Computed values

We ran r2SCAN+rVV10//rev-vdW-DF2 on MoOBr2* → MoOBr* + Br* on the Mo/N-terminated β-Mo2N(001) surface (remark: the same calculation in rev-vdW-DF2 missed its lab check) and found that its forward activation barrier from the adsorbed reactant is 0.32 eV. We ran RPBE//rev-vdW-DF2 on the reaction C2* → 2 C* on Si-terminated C54-TiSi2(111) and found that its forward activation barrier from the adsorbed reactant is 1.07 eV. When the reaction SiCl2CH3* → CH3* + SiCl2* on Si-terminated IrSi(011) (axes b < a < c) is calculated with rev-vdW-DF2 (remark: this method missed its lab check), the forward activation barrier from the adsorbed reactant is 0.95 eV. We ran optB88-vdW//rev-vdW-DF2 on dissociation of adsorbed AlH2(N(CH3)2) into adsorbed AlH(N(CH3)2) and an adsorbed H atom on the (110) surface of Mo (remark: the same calculation in rev-vdW-DF2 missed its lab check) and found that its forward activation barrier from the adsorbed reactant is 0.03 eV and its transition-state energy referenced to the vapour-phase reactant is -3.05 eV. When the reaction NH2NH* → NH2* + NH* on Ru(10-11) is calculated with rev-vdW-DF2 (remark: this method missed its lab check), the forward activation barrier from the adsorbed reactant is 0.52 eV. We ran RPBE//rev-vdW-DF2 on the dissociation of adsorbed HCOOH into adsorbed CHOH and O on Cl-precovered Rh(111) (6.0 Cl atoms per nm²) (surface cell area 1.01 nm²) (remark: the reactant is unbound in this method, so this means little) and found that its forward activation barrier from the adsorbed reactant is 1.77 eV. When CH3N(C)CHCN(CH)CH3(ads) → CH3N(C)CHCN(C)CH3(ads) + H(ads) on the Co(0001) surface is calculated with optB88-vdW//rev-vdW-DF2 (remark: the same calculation in rev-vdW-DF2 missed its lab check), the forward activation barrier from the adsorbed reactant is 0.30 eV. When the reaction SiClOCH(CH2N(CH3)2)(CH3)* → SiOCH(CH2N(CH3)2)(CH3)* + Cl* on Ni/Si-terminated NiSi(010) (axes b < a < c) is calculated with r2SCAN+rVV10//rev-vdW-DF2 (remark: the same calculation in rev-vdW-DF2 missed its lab check; the surface itself rearranges), the forward activation barrier from the adsorbed reactant is 0.42 eV. When the reaction C2H2* → 2 CH* on Si-terminated MnP-type RhSi(011) (axes b < a < c) is calculated with optB88-vdW//rev-vdW-DF2 (remark: the same calculation in rev-vdW-DF2 missed its lab check), the forward activation barrier from the adsorbed reactant is 2.51 eV and the transition-state energy referenced to the vapour-phase reactant is 0.37 eV. We ran rev-vdW-DF2 on CH3CH2CHC(a) → CH3CHCHC(a) + H(a) on the Si-terminated (110) face of Mo3Si (remark: this method missed its lab check) and found that its forward activation barrier from the adsorbed reactant is 1.01 eV. When Ir(C2H5)F5(ads) → Ir(C2H4)F5(ads) + H(ads) on the Ir(111) surface is calculated with r2SCAN+rVV10//rev-vdW-DF2 (remark: the same calculation in rev-vdW-DF2 missed its lab check; further bonds break past the saddle), the forward activation barrier from the adsorbed reactant is 0.82 eV. We ran RPBE//rev-vdW-DF2 on the reaction SiH4* → SiH3* + H* on Si-terminated CoSi2(111) precovered with 3.6 CO per nm² (surface cell area 1.12 nm²) (remark: the reactant is unbound in this method, so this means little) and found that its forward activation barrier from the adsorbed reactant is 0.80 eV. We ran rev-vdW-DF2 on the reaction BN(C(CH3)(NCH(CH3)2))(CH(CH3)2)* → iPr-amd* + B* on Cu(111) (iPr-amd: N,N'-diisopropylacetamidinate) (remark: this method missed its lab check) and found that its forward activation barrier from the adsorbed reactant is 2.14 eV. We ran RPBE//rev-vdW-DF2 on the AlH* → Al* + H* step on the (110) surface of CoAl with mixed Al/Co termination and found that its forward activation barrier from the adsorbed reactant is 0.30 eV. When the reaction Ir(acac)(CO)2* → Ir(CH3C(O)CHC(CH2)O)(CO)2* + H* on Al/Ir-terminated IrAl(110) (acac: acetylacetonate) is calculated with optB88-vdW//rev-vdW-DF2 (remark: the same calculation in rev-vdW-DF2 missed its lab check), the forward activation barrier from the adsorbed reactant is 0.84 eV and the transition-state energy referenced to the vapour-phase reactant is -1.84 eV. When the elementary step COOH* → CO2* + H* on Si-terminated MoSi2(10-11) (hexagonal phase) is calculated with optB88-vdW//rev-vdW-DF2 (remark: the same calculation in rev-vdW-DF2 missed its lab check; the surface itself rearranges), the forward activation barrier from the adsorbed reactant is 0.96 eV.